At the r2SCAN + transition-state theory with r2SCAN vibrations level, AuAl2 [Fm-3m] (stoichiometric crystal) (remark: this method missed its lab check on diffusion in compounds; a lower path may exist) shows a Arrhenius activation energy at 300 °C of the net-transport (not tracer) diffusivity of whole formula units of 2.88 eV, a log10 of the net-transport (not tracer) diffusivity of whole formula units in cm²/s at 100 °C of -39.8, a log10 of the net-transport (not tracer) diffusivity of whole formula units in cm²/s at 300 °C of -26.2, a log10 of the net-transport (not tracer) diffusivity of whole formula units in cm²/s at 400 °C of -22.4, a prefactor of the net-transport (not tracer) diffusivity of whole formula units of 0.1 cm²/s and an activation volume of the net-transport (not tracer) diffusivity of whole formula units of 0.00 atomic volumes.
According to HSE06 ΔSCF on r2SCAN+rVV10 geometries, a surface Hf atom (bonded to 6 O, and to C of the adsorbate; 1.5 Å below the adsorbate-free surface's top heavy atom) beside intact adsorbed 1,3-dimethylimidazol-2-ylidene on HfO2(-111) (monoclinic, hydroxylated, 2.3 terminal OH nm⁻² + 2.3 bridging OH nm⁻²) (0.76 nm⁻² coverage) (remark: its lab check passed, but had no case like this; less sure for a transition metal in a compound) has a core-level Hf 4f7/2 binding-energy shift (relative to the substrate's own line) of 0.12 eV.
According to RPBE + transition-state theory with r2SCAN vibrations, Cu3Al [Pmmn] (ideal stoichiometry, b axis longer than a axis) (remark: the same calculation in r2SCAN missed its lab check on diffusion in compounds; leaves out a mechanism that could be faster; a lower path may exist) has a Arrhenius activation energy at 300 °C of the net-transport (not tracer) diffusivity of Al (along b) of 1.83 eV, a log10 of the net-transport (not tracer) diffusivity of Al in cm²/s at 100 °C (along b) of -26.2, a log10 of the net-transport (not tracer) diffusivity of Al in cm²/s at 300 °C (along b) of -17.6 and a log10 of the net-transport (not tracer) diffusivity of Al in cm²/s at 400 °C (along b) of -15.2.
At the r2SCAN molecular dynamics level, the recoil ejection of Cl from the surface of HCl-modified H-Si(111) (originally one H on each top Si, 2.6 HCl/nm² added) (outermost Cl atom with 1 Cl-Si bond to the surface, 3.997 eV recoil along the outward surface normal, 1.15 nm² cell, 0 K, single trajectory) shows a rise of the Cl (at 12.9 fs) of 0.59 Å, a rise of the Cl (at 23.67 fs) of 1.02 Å, a rise of the Cl (at 39.07 fs) of 1.52 Å, a rise of the Cl (at 65.47 fs) of 2.02 Å, a rise of the Cl (at 98.47 fs) of 2.50 Å and a rise of the Cl (at 212.87 fs) of 3.01 Å.
According to HISS, oxygen vacancy with incorporated nitrogen near the interface between amorphous Al2O3 and the amorphous InGaZnO4 beneath it (a-InGaZnO4 side of interface 2, d = 0.7 Å) (remark: one site in one model; includes a wider rearrangement of the stack; an unsure charge correction; the same calculation in HSE06 missed its lab check) has a transition level above valence band of amorphous InGaZnO4 (+3/+1) of 1.75 eV.
According to rev-vdW-DF2, PF3/CoSi2(110) with mixed Co/Si termination has a shortest bond from adsorbate P to surface Co of 2.09 Å and a F-P bond length within the adsorbate of 1.58 Å.
At the ωB97M-V with measured sublimation enthalpies and rev-vdW-DF2's formation energy of the solid level, the reaction 3 Ir(Me-amd)(CO)2(g) + 5/2 Si2H6(g) → Ir3Si5(s) + 3 CH3CHNCH3(g) + 3 HCN(g) + 6 CO(g) + 9 H2(g) (Me-amd: N,N'-dimethylacetamidinate) (remark: this method missed its lab check) shows a reaction enthalpy at 298 K of -0.12 eV.
According to r2SCAN + transition-state theory, H interstitial in 1:1:4 (In:Ga:Zn) amorphous In-Ga-Zn oxide (156-atom supercell, sample 2) (remark: a learned potential made the glass; the activation energy is too high, to judge by measurements) has an activation energy of the defect's diffusivity (charge +1, 100 to 400 °C) of 1.18 eV and a log10 of the diffusivity's Arrhenius prefactor in cm²/s (charge +1, 100 to 400 °C) of -1.4.
According to HSE, Al on Si's site next to a vacancy of N in Si2N2O [Cmc21] (charge -1, spin 1/2, about C1 symmetry) has a net spin on all the Al atoms of 0.10 electrons, a net spin on all the N atoms of 0.18 electrons, a net spin on all the O atoms of 0.07 electrons and a net spin on all the Si atoms of 0.65 electrons.
At the optB88-vdW//rev-vdW-DF2 level, NH2 adsorbed on Si-terminated tetragonal MoSi2(112) (remark: the same calculation in rev-vdW-DF2 missed its lab check) shows a formation energy (against NH3(g) and H2(g)) of -1.05 eV.
At the rev-vdW-DF2 level, single-atom N adsorbate on the Mo(321) facet shows a shortest bond from adsorbate N to surface Mo of 1.97 Å.
According to scalar-relativistic ωB97M-V, a free pair of neutral tungsten and thallium atoms (lowest state found, impact parameter b = 0, vs. Ecm) (remark: not checked against measurements) has a distance of closest approach (at 300 eV) of 1.027 Å, a distance of closest approach (at 1000 eV) of 0.782 Å and a distance of closest approach (at 3000 eV) of 0.590 Å.